DFT results

An O atom (bonded to 3 In and 1 Zn; 4.00 Å from the defect) at an O vacancy (charge +2; the missing O was bonded to 3 In; nearest metals In at 1.9 Å, In at 2.1 Å, In at 2.6 Å, Zn at 2.9 Å and Zn at 3.3 Å) in a-In-Zn-O (cation ratio In:Zn = 1:1) was studied in HSE06 on r2SCAN geometries (remark: such values missed their lab check; a learned potential made the glass), where its ¹⁷O quadrupolar coupling constant C_Q equals -2.23 MHz. Within HSE06 on r2SCAN geometries, a primary Hf recoil in hafnium oxide (monoclinic baddeleyite structure, axes a < b < c, β = 99°, bonded to 7 O, 192-atom cell at 0 K, kicked along [1 0.27 -0.19], 39° from pointing at a bonded neighbour, on a line that passes 0.9 Å from the O atom 4.3 Å ahead, one trajectory after a recoil of 11.9 eV) (remark: not checked against measurements) is found to have a total formation energy of the relaxed residual defects of 2.85 eV. An N atom (bonded to 3 Si at 1.69 to 1.72 Å; 4.9 Å from the defect's centre; 1.9 Å into the amorphous Si4O5N2 from the interface) at interstitial H (charge -1; 1.4 Å into the Si from the interface) in a stack of Si4O5N2 film on the Si(001) substrate was studied in DFT-HSE06 (remark: one small model of the interface), where its ground-state intrinsic atomic orbital (IAO) charge on the nitrogen atom equals -1.15 e. tetragonal (P42/nmc) Hf0.5Zr0.5O2 with Y on 6.25% of the cation sites and compensating vacancies on 1.56% of the O sites (stress-free, one quasi-random Hf15Zr15Y2O63 cell) was studied in HSE06 on r2SCAN+rVV10 geometries (remark: not checked against measurements), where its offset of the highest occupied level from that of the polar Pca2_1 phase, aligned at the anions equals -0.12 eV and its E_CBM − E_CBM(polar Pca21 phase), aligned at the anions equals 0.80 eV. Chromium at the barium position in rhombohedral barium titanate (No. 160) was studied in DFT-r2SCAN, where its net atomic charge of Cr from Bader analysis, defect charge state +4 equals 2.22 e, its net atomic charge of Cr from Bader analysis, defect charge state +3 equals 2.09 e, its net atomic charge of Cr from Bader analysis, defect charge state +1 equals 1.81 e and its net atomic charge of Cr from Bader analysis, defect charge state 0 equals 1.42 e. An O atom (neighbours Ga at 1.85 Å (which has 4 O), Zn at 1.99 Å (4 O), Zn at 2.06 Å (4 O), Zn at 2.40 Å (4 O); 2.82 Å from the defect) at an O vacancy (charge 0; the missing O was bonded to 2 Ga and 1 Zn; nearest metals Ga at 1.4 Å, Ga at 1.6 Å, Zn at 1.7 Å, Ga at 3.1 Å and Ga at 3.5 Å) in amorphous indium gallium zinc oxide with an atomic ratio of In:Ga:Zn = 1:1:4 was studied in LAK with a full core hole on r2SCAN geometries (remark: such values missed their lab check; a learned potential made the glass), where its O K-edge absorption onset shift relative to the same atom without the defect equals -0.20 eV and its O K-edge XAS centroid shift vs. the same atom in the defect-free structure equals -0.12 eV. Within PBEsol at r2SCAN's lattice, C on O's site next to N on O's site in bixbyite In2O3 (Ia-3) (charge +3, C1 symmetry, local vibrational mode: the 2nd highest of 7) (remark: its lab check passed, but had no case like this) is found to have a harm. freq. of 1209 cm^-1. the complex between the products CH3OH and Si(OH)(OSiH3)3 of the gas-phase reaction of H2O with Si(OCH3)(OSiH3)3 (singlet; second reactant: a molecular model of a methoxy group; surface modeled: silica) was studied in ωB97M-V//ωB97X-D3(BJ) (remark: not checked against measurements), where its enthalpy relative to the separated reactants at 298 K equals -26.8 kJ/mol.